Formula  Space group  System  Theory  Remark  Vacuum work function [eV]
Co₅InAl₄(101) surface  P4/mmm  5.6 Å slab  HSE06  doubtful  4.04
MgPd₃Cu₂(101̄0) surface  P3̄m1  11.1 Å slab  r2SCAN  doubtful: the k-mesh, or the interpolation on it, may be too coarse  4.52